C₂₆H₁₆Se₂ in P2/c, #13; r2SCAN+D4; average volume per atom: 11 Å³/atom
Hf2PdNiSi4 in Pm; DFT (PBEsol); average volume per atom: 15 Å³/atom